First-principles data

indium gallium sulfide InGaS2 in P6_3mc, neutral vacancy on the indium sublattice (V_In), (0001) biaxial strain ε = +1.5%, 32-atom cell, relative to the pure elements / MACE-MPA-0+D3(BJ) (machine-learned potential) / defect formation energy 2.9 eV
manganese nickel telluride MnNiTe2 in P-3m1, (10-10) facet, t_film = 3.5 Å / WC / E_vac − E_F 4.5 eV